Simulation summary

tetragonal Cd₂NiCo in P4/mmm
functional: r2SCAN meta-GGA
density of states within about 0.2 eV of the Fermi level: 0.738 states/eV per atom
mean Fermi velocity: 2.746 10⁵ m/s